DFT results

Within HSE, RuInF₆ (R3̄m) (remark: not the ground state) is found to have a calculated energy band gap of 0.6 eV.

ZrPt2Ni (I4/mmm) was studied in HSE, where its B_0 equals 222 GPa.

Within HSE12, ScTaN₂O (P4mm) is found to have a calculated minimum direct energy gap of 3.030 eV.

AlNbO₄ (aluminum niobate) (P2₁2₁2) (-1% biaxial strain in the (100) plane) was studied in evGW0@r2SCAN, where its calculated energy band gap equals 4.2 eV.